DFT results

rev-vdW-DF2 run on ClFe₂P [P4mm, no. 99] finished: D(E) averaged from about 0.2 eV below to about 0.2 eV above EF = 0.671 states/eV per atom, average vF = 2.322 10⁵ m/s, spin polarization P close to the Fermi level = -23.62 %, largest atomic spin magnetic moment = 2.077 μB